Si<sub>2</sub>C<sub>3</sub> (I-4m2), uniaxial strain ε = -2.4% along [001] by LAK => cell volume per atom 9.4 Å³ per atom
Al<sub>2</sub>AsSb (P-4m2) by DFT (PBE) => cell volume per atom 26.9 Å³ per atom